DFT results

| Compound | Space group | System | Functional | Energy relative to the C2 order [meV/atom] |
|---|---|---|---|---|
| Al2Li2SeS3 | Amm2 | P1 atomic arrangement with 50% mixed pairs | HSE06 hybrid DFT | 130.7 |